Calculated properties

According to r2SCAN+rVV10 with PBEsol's Born charges and ε∞, perovskite-phase BaSnO3 ((110) film at +2% biaxial strain, space group Cmmm, pseudocubic axes a ≤ b, single domain at 0 K and fixed strain) (remark: not checked against measurements) has a mean zero-frequency dielectric permittivity ε(0) of 20.6, a static out-of-plane permittivity of 18.1, a static κ along the a axis of 19.6, a static permittivity in the b direction of 19.5 and a zero-frequency relative permittivity for E ∥ c of 22.7.

At the r²SCAN level, an O atom (bonded to 1 Ga and 3 Zn; 3.21 Å from the defect) at interstitial H (charge -1; as H on metal; nearest metals In at 1.9 Å, Ga at 2.0 Å, Ga at 2.1 Å, Ga at 2.8 Å and Zn at 3.4 Å) in amorphous In-Ga-Zn oxide (In:Ga:Zn = 4:2:3) (remark: not checked against measurements; a learned potential made the glass; usually not the lowest form at this charge; without the cell's charged background, about 0.2 eV higher per unit of positive charge; with the core hole its sign may differ) shows an initial-state O 1s binding energy relative to the average for oxygen in the defect-free film of 0.48 eV and an initial-state ΔBE(O 1s) vs. the same atom without the defect of 0.01 eV.

According to transition-state theory on HSE06-D3(BJ)//r2SCAN+rVV10, the etch step (*Ge)3GeH + CF2(g) → (*Ge)2GeH-CF2-*Ge (CF2 inserting into the Ge-Ge back bond) on (111)-oriented germanium in which every top surface atom carries one H atom (1.25 nm² slab model) (remark: r2SCAN+rVV10 missed its lab check on barriers) has a log₁₀ of the barrier-crossing rate (s⁻¹ per free site) from the gas phase at 25 °C and 1 Torr of -13.1, a log₁₀ of the barrier-crossing rate (s⁻¹ per free site) from the gas phase at 250 °C and 1 Torr of -6.9, a log₁₀ of the barrier-crossing rate (s⁻¹ per free site) from the gas phase at 600 °C and 1 Torr of -3.5 and a log10(k/s⁻¹) for barrier crossing from the adsorbed state at 25 °C of -4.7.

According to ωB97X-D3(BJ), gaseous Ta(allyl)Cl4⁺ (doublet, rearranged, cation of: (allyl)tetrachlorotantalum) has a q_Hirshfeld(Ta) of 0.68 e, a minimum Hirshfeld atomic charge q(Cl) of -0.01 e, a most positive Cl net atomic charge by Hirshfeld partitioning of 0.01 e, a Ta Hirshfeld spin population of 0.10 and a Hirshfeld spin population on each Cl atom of 0.01.

At the PBEsol level, the Si impurity on the (0001) surface of ruthenium (P63/mmc) ((01-19) vicinal surface, no reconstruction, A/B step alternation, avg. terrace width 10.5 Å, B step (close-packed edge, triangular microfacet), 1 Si per 8.1 Å of step length, Si terrace adatom (fcc site)) (remark: not checked against measurements; on a coarse k-mesh) shows a relative energy (lowest-energy terrace adatom site set to zero) of 0.32 eV.

According to HSE06-D3(BJ) on r2SCAN+rVV10 geometries, a parallel bilayer of HfSe2 on ZrSe2 in AbC CaB stacking (stacking sequence read from the bottom up, capital letters denote anions, lattice-matched by strain) (remark: not checked against measurements; sensitive to the layer spacing, which this method didn't relax) has a relative energy with respect to AbC AbC stacking of 138.89 meV per unit cell.

According to rev-vdW-DF2//r2SCAN+rVV10, SiCl4 adsorbed on hydroxylated MgO(111), with 13.1 bridging OH per nm² (adsorbed without dissociation, 1.09/nm²) (remark: not checked against measurements; a bond of the surface opens) has an E_ads (negative for stable adsorption) of -0.68 eV.

According to LAK on r2SCAN geometries, an O vacancy holding one H (charge 0; as H on metal; the missing O was bonded to 3 Ga; nearest metals Ga at 1.4 Å, Ga at 1.8 Å, Ga at 2.6 Å, Ga at 3.4 Å and Ga at 3.5 Å) in Ga2O3 (amorphous) (remark: not checked against measurements; a learned potential made the glass; this form is never the stable one in HSE06) has a root-mean-square width of the entire electron spin resonance spectrum arising from indium, gallium and hydrogen hyperfine interactions of 89.2 mT, a standard deviation of the full EPR spectrum due to In, Ga and H hyperfine splittings excluding the largest-contributing nucleus of 13.1 mT and a normalized participation ratio of the spin density (~180-atom cell) of 0.033.

At the ωB97M-V//r2SCAN+rVV10 level, atomic N adsorbed on 4H-SiC(0001), with one OH on each top Si atom (surface coverage 1.02 /nm²) (remark: not checked against measurements; an idealized termination; at best metastable, as a reacted form is lower in r2SCAN+rVV10) shows an E_ads (negative for stable adsorption) of -0.07 eV and an E(adsorbate/surface) − E(surface) − ½E(N2) of 4.94 eV.

According to HISS, missing O atom with N added, near the boundary of amorphous Al2O3 on amorphous InGaZnO4 (a-Al2O3 side of interface 2, d = 5.1 Å) (remark: one site in one model; a metastable level in HSE06; includes a wider rearrangement of the stack; the same calculation in HSE06 missed its lab check) has a Fermi level above the amorphous InGaZnO4 VBM at which charge states +3 and +2 have equal formation energy of 2.28 eV.

According to scalar-relativistic PBE0, an isolated neutral Ne–Cs atom pair (lowest state found, referenced to the free atoms) (remark: not checked against measurements; the basis may hold a barely bound electron too tightly) has a potential energy of interaction with the atoms 0.35 Å apart of 2776.4 eV.

At the HSE06 on r2SCAN geometries level, a Zn atom (bonded to 4 O; 2.55 Å from the defect) at interstitial H (charge +1; as a hydroxyl; nearest metals Zn at 2.5 Å, Zn at 2.5 Å, Zn at 2.5 Å, Zn at 2.6 Å and Zn at 2.7 Å) in a-In-Zn-O (cation ratio In:Zn = 1:5) (remark: such values missed their lab check; a learned potential made the glass) shows a QCC C_Q for Zn-67 of 28.1 MHz.

According to rev-vdW-DF2, an adlayer of Cp on Si-terminated TiSi(210) (axes b < c < a) (lateral cell area: 1.95 nm²) has a Φ(θ = 2.1 nm⁻²) of 4.06 eV, a mean net charge per adsorbate from Bader analysis, coverage 2.1 per nm² of -0.49 e, a Φ(θ = 2.6 nm⁻²) of 3.99 eV and a mean net charge per adsorbate from Bader analysis, coverage 2.6 per nm² of -0.50 e.

According to r2SCAN+rVV10, the reaction GeH4 → GeH3* + H* on amorphous HfO2 with 6.7 OH per nm² (1.19 nm² cell) (remark: one patch of a glass that a learned potential made) has a d_TS(Ge–O) of the bond formed in the reaction of 1.86 Å, a d_TS(H–Hf) of the bond formed in the reaction of 1.93 Å, a d_TS(Ge–H) of the bond cleaved in the reaction of 2.17 Å and a lower limit of the transition-state imaginary frequency of 76 1/cm.

According to LAK on r2SCAN geometries, SiGe (F-43m) with Al on 3.12% of the Ge sites (7.3×10²⁰ cm⁻³) (ordered alloy, periodic array of neutral dopants, at the undoped r2SCAN lattice, no spin-orbit coupling) (remark: not checked against measurements) has an rms hole–impurity matrix element times supercell volume at momentum transfer 0.57 Å⁻¹, 0.34 eV from the band edge of 64 eV Å³.

According to RPBE//r2SCAN+rVV10, the reaction H* + H* → H2(g) (recombinative desorption) at neighbouring atoms of two dimers in one row (Si-H and Si-H) on otherwise clean Si(001)-2×1 with one Ge atom substituted at the nearest equivalent top-layer site that is not bonded to the site (lateral cell area of 2.36 nm²) (remark: not checked against measurements; a bare dimer is flat rather than buckled in some state) has a reaction energy with products at infinite separation of 1.35 eV and a surface reaction energy excluding product desorption of 1.91 eV.

According to HSE06 ΔSCF on r2SCAN geometries, Al on Zn's site next to a vacancy of Zn in wurtzite ZnO (P63mc) (charge -1, atom: Al with 4 O at 1.73 to 1.80 Å, part of the defect) (remark: such values missed their lab check, which had only other elements) has an Al 2p core-level binding energy shift relative to substitutional Al on the Zn site in charge state +1 of -1.06 eV.

According to B3LYP-D4/C-PCM, the first transition state in the aqueous cleavage of the Si-O bond of SiF-O at a corner of the cage Si4O6, whose other corners bear H (a cluster model of SiO2) by HF with H3O⁺ (3 further explicit waters, etchant at 1 mol/L, its parts already together, associative path; at this point: Si-F forms and H transfer) has a Si–O_LG distance (LG: leaving group) of 1.648 Å, an unsigned wavenumber of the imaginary mode of 161 1/cm, a length of the forming Si–F bond of 2.348 Å and an angle θ between the incipient bond and the bond to the leaving group (LG) of 80 deg.

According to PBEsol ΔSCF on r2SCAN+rVV10 geometries, a surface O atom (bonded to H and Si; 0.3 Å below the surface's top heavy atom; one of 2 alike) of dried a-SiO2 slab with a free OH coverage of 1.4 nm⁻² and strained Si exposed at the surface (remark: its lab check passed, but had no case like this; one small patch, and a learned potential made the glass; the surface is metastable, as it has a lower form) has an O 1s CEBE (vs. vacuum, calibrated to one measured line) of 538.63 eV and an O 1s binding energy shift relative to the substrate peak of 0.46 eV.

According to r2SCAN+rVV10, a polar o-phase (Pca21) Hf0.5Zr0.5O2 (111) film with 5 layers of metal ions and vacuum on both sides (c as the polar axis, Hf and Zr alternating plane by plane, 4 O removed from each face of the 45 Å² slab cell with 2 F added for each one) (remark: not checked against measurements) has a cation interlayer distance d_1,2, counted from the positive polar face of 3.090 Å, a cation interlayer distance d_2,3, counted from the positive polar face of 2.952 Å, a cation interlayer distance d_3,4, counted from the positive polar face of 2.968 Å and a cation interlayer distance d_4,5, counted from the positive polar face of 3.241 Å.

According to CCSD(T)//ωB97X-D3(BJ), the gas-phase dissociative electron attachment e⁻ + IrCl2Br → IrClBr + Cl⁻ (remark: not checked against measurements) has a 0 K thermochemical limit for the reaction of -1.04 eV.

According to rev-vdW-DF2, surface decomposition of CH2CNCH* to CH2CNC* + H* on the Al termination of RuAl(100) (remark: the program warned about an electronic state; the barrier may be far too high, as the path may not begin at the reactant's lowest pose) has a r(C···H) of the scissile bond in the transition structure of 1.76 Å, an absolute value of the transition-state imaginary frequency, frozen slab of 592 1/cm, a net Bader charge of the adsorbate at the transition state of -1.83 e and a ΔE_ZPE‡ for the forward reaction of -0.16 eV.

At the rev-vdW-DF2 level, clean NiSi(010) with adsorbed SiH3, face indexed in Pnma with b the shortest axis (coverage 0.89 per nm², reacted: split into SiH2 (on Ni and Si) and H (on Si), 1 Si-H bond opened) (remark: not checked against measurements; the thin slab distorts; the surface is metastable, as it has a lower form; other products may be lower) shows a reactive adsorption energy relative to the gas-phase molecule (negative = exothermic) of -3.29 eV.

According to rev-vdW-DF2, C2H2 adsorbed on the Si-terminated (112) surface of tetragonal MoSi2 (remark: this method missed its lab check on binding energies) has a ΔG_ads (harmonic approximation, 200 °C, 10 Pa) of -1.02 eV, a ΔG_ads (harmonic approximation, 300 °C, 10 Pa) of -0.76 eV and a ΔG_ads (harmonic approximation, 400 °C, 10 Pa) of -0.49 eV.

At the rev-vdW-DF2 level, an adlayer of C6H6 on the Si-terminated (110) surface of Mo5Si3 (lateral cell area: 1.01 nm²) shows a Φ(θ = 1.0 nm⁻²) of 4.55 eV, a mean net charge per adsorbate from Bader analysis, coverage 1.0 per nm² of 0.01 e, a Φ(θ = 2.0 nm⁻²) of 4.21 eV, a mean net charge per adsorbate from Bader analysis, coverage 2.0 per nm² of -0.72 e, a Φ(θ = 3.0 nm⁻²) of 4.22 eV and a mean net charge per adsorbate from Bader analysis, coverage 3.0 per nm² of -0.49 e.

At the r2SCAN+rVV10 + transition-state theory with a kT/h prefactor level, a Si dangling bond (backed by two N and one O) near the interface of Si2N2O on Si(001) (3.5 Å into the amorphous Si2N2O from interface 1, total charge 0, reaction: Si-H + HF → Si-F + H2) (remark: one path at one site in one model; the products have a lower arrangement; not checked against measurements) shows a base-10 logarithm of the reverse rate constant (s⁻¹) including zero-point energy at 125 °C of -9.7 and a base-10 logarithm of the reverse rate constant (s⁻¹) including zero-point energy at 400 °C of -0.2.

According to PBE0-D3(BJ)//ωB97X-D3(BJ), dissociative electron capture by gaseous HfI4 to give HfI3⁻ and atomic iodine (remark: not checked against measurements; a ground state's spin is unsure) has a 0 K thermochemical limit for the reaction of 2.34 eV.

At the PBEsol level, gamma-TiCu (P4/nmm) (relaxed using the r2SCAN functional) shows a specific Sharvin conductance, (001) plane of 0.561 ×10¹⁵ S/m², a specific Sharvin conductance, (100) plane of 0.753 ×10¹⁵ S/m², a specific Sharvin conductance, (110) plane of 0.721 ×10¹⁵ S/m², a specific Sharvin conductance, (101) plane of 0.730 ×10¹⁵ S/m² and a specific Sharvin conductance, (111) plane of 0.716 ×10¹⁵ S/m².

According to r2SCAN+rVV10, antipolar orthorhombic (Pbca) HfO2 with Al on 6.25% of the cation sites and compensating vacancies on 1.56% of the O sites, with the dopants filling adjacent cation planes in turn, normal to the polar phase's b axis (σ = 0, Hf30Al2O63 supercell) has a mean q_B(Al) of 2.59 e, a mean q_B(Hf) of 2.73 e and a mean q_B(O) of -1.38 e.

According to optB88-vdW//rev-vdW-DF2, bond scission in Ta(HBr)NBr* to give TaNBr* and HBr* on the N-terminated ε-TaN(10-11) slab (remark: this method puts whole depositions too far uphill) has an energy change of the surface reaction, each species adsorbed on its own of -0.32 eV.

According to r²SCAN, Mg segregated to the coincidence interface between Mo(001) and TiN(001) (solute at its lowest-energy site, one per 0.79 nm², with TiN strained -0.7% and -0.7% to fit a 8:9 surface-cell match at 45° rotation) (remark: an idealized interface, with no sites tried inside the TiN) has a solute-to-nearest-Mo distance for the Mg solute of 2.69 Å, a solute-to-nearest-Ti distance for the Mg solute of 2.78 Å, a solute-to-nearest-N distance for the Mg solute of 3.33 Å, a net Bader charge of the Mg solute of 1.38 e and an atomic volume of the Mg solute (Voronoi) of 16.9 Å^3.

According to HSE06, the Va_Si-B_Si complex in silicon (charge 0, spin 1/2, about Cs symmetry, nucleus: Si with 4 Si at 2.36 Å, 3.81 Å from the atom with the most spin) (remark: the isotropic part lacks core polarization) has a ²⁹Si principal hyperfine coupling constant (smallest in magnitude) of -21.9 MHz, a ²⁹Si A-tensor principal component of second-largest magnitude of -22.8 MHz and a ²⁹Si HF tensor principal value A_ii (largest in magnitude) of -35.8 MHz.